| Formula | Space group | Method | Formation enthalpy [eV per atom] |
|---|---|---|---|
| Rh2 W1 | Pnma, No. 62 | DFT (r2SCAN) | -0.26 |
| Al1 Fe4 Si3 | P4/mmm, No. 123 | DFT (r2SCAN) | -0.29 |
| C17H20O | Cc, No. 9 | r2SCAN+rVV10 | -0.08 |
| Cr1 S3 Tl3 | P2_1/m, No. 11 | r2SCAN+rVV10 | -0.66 |
| Sb2 Se2 Te1 | Pnma, No. 62 | r2SCAN+rVV10 | -0.15 |
| Ge1 Pd3 Pt4 | I4/mmm, No. 139 | DFT (r2SCAN) | -0.16 |
| Ga1 Ti4 Zn3 | Pmmm, No. 47 | DFT (r2SCAN) | -0.34 |
| Tl3Np2VS6 | C2/m | DFT (r2SCAN) | -1.31 |
| Al1 Fe2 Si1 | Fm-3m, No. 225 | DFT (r2SCAN) | -0.25 |
| V2CrRh | P4/mmm | DFT (r2SCAN) | -0.22 |
| SrMg2Zn2Si2 | R-3m | DFT (r2SCAN) | -0.21 |
| Au1 Pt2 Sc1 | I4/mmm, No. 139 | DFT (r2SCAN) | -0.93 |
| Ag2 Ca1 Cl8 Pu1 | P2/m, No. 10 | r2SCAN+rVV10 | -1.79 |
| Cr1 Li2 S4 Ti1 | P2/m, No. 10 | DFT (r2SCAN) | -1.44 |
| Ba2 Cu1 Pt4 Zn3 | P-4m2, No. 115 | DFT (r2SCAN) | -0.62 |
| Ag1 O12 P3 Sn2 | R-3, No. 148 | DFT (r2SCAN) | -2.07 |
| Ir2 Mg1 Sc1 | P4/mmm, No. 123 | DFT (r2SCAN) | -0.76 |
| MnRuRhAl | F-43m | DFT (r2SCAN) | -0.66 |
| Al6 Ir1 La1 | P4/mmm, No. 123 | DFT (r2SCAN) | -0.60 |
| La3Zn4Sn4 | C2/m | DFT (r2SCAN) | -0.61 |
| Hf1 Pt2 Sn1 | Cmcm, No. 63 | DFT (r2SCAN) | -0.91 |
| Zr4Pd2N | Fd-3m | DFT (r2SCAN) | -1.01 |
| Pd7 Se2 Sn1 | I4/mmm, No. 139 | DFT (r2SCAN) | -0.29 |
| La2InSn | Amm2 | DFT (r2SCAN) | -0.82 |
| Au2 Cu1 Zr1 | Pmmn, No. 59 | DFT (r2SCAN) | -0.44 |
| K1 Li1 O4 Y2 | Cmcm, No. 63 | DFT (r2SCAN) | -3.09 |
| Pt15Zn4Sb | P4/mmm | DFT (r2SCAN) | -0.34 |
| C26H14Cl2N2O4 | P-1, No. 2 | r2SCAN+rVV10 | -0.05 |
| In1 Sb3 Ti2 | P-4m2, No. 115 | DFT (r2SCAN) | -0.30 |
| Br3 Cl1 Cs2 Cu1 | Immm, No. 71 | r2SCAN+rVV10 | -1.45 |
| C10H12N2O6SZn | C2/c, No. 15 | r2SCAN+rVV10 | -0.51 |
| O12 Ra1 Sr2 Y6 | P-6, No. 174 | DFT (r2SCAN) | -3.58 |